Calculated properties

r2SCAN+D3(BJ) predicts that C10H4Cl5NO2S (P-1) (-1% uniaxial strain along [001]) has a total energy per atom referenced to zero strain of 0.047 meV atom⁻¹ and a longitudinal stress in uniaxial tension (+) or compression (−) of -0.097 GPa.

PET-OMat-S (machine-learned potential) gives Ca2Co2CuO5 (Amm2) (under biaxial strain of -1% in the (001) plane) a total energy per atom referenced to zero strain of 0.981 meV atom⁻¹ and a direction-averaged in-plane stress σip (positive for tension) of -1.313 GPa.

GGA-PBEsol predicts that MgSe5Te2Zn6 (R3m) (under biaxial strain of +1.6% in the (0001) plane) has a total energy per atom referenced to zero strain of 3.905 meV atom⁻¹ and a direction-averaged in-plane stress σip (positive for tension) of 1.673 GPa.

CHGNet 0.3.0 (machine-learned potential) predicts that Mn2MoN (R3m) (under biaxial strain of -1% in the (11-20) plane) has a total energy per atom referenced to zero strain of 1.664 meV atom⁻¹ and a direction-averaged in-plane stress σip (positive for tension) of -2.154 GPa.

PET-OMat-S (machine-learned potential) gives K2P2Rb2Zn (R-3m) (uniaxial strain ε = +1.2% along [1-100]) a total energy per atom referenced to zero strain of 0.334 meV atom⁻¹ and a longitudinal stress in uniaxial tension (+) or compression (−) of 0.241 GPa.

r²SCAN predicts that Al4BaPbS8 (P422) (under biaxial strain of -3% in the (100) plane) has a total energy per atom referenced to zero strain of 13.82 meV atom⁻¹ and a direction-averaged in-plane stress σip (positive for tension) of -3.077 GPa.

MACE-MPA-0 (machine-learned potential) predicts that RhCo3Ni2 (Amm2) (-2.4% biaxial strain in the (001) plane) has a total energy per atom referenced to zero strain of 16.96 meV atom⁻¹ and a direction-averaged in-plane stress σip (positive for tension) of -10.21 GPa.

SevenNet-0 (machine-learned potential) gives Ag7Al (Fmmm) (shear strain of +3% between the [010] and [100] directions) a total energy per atom referenced to zero strain of 0.994 meV atom⁻¹ and a τ_shear of 0.605 GPa.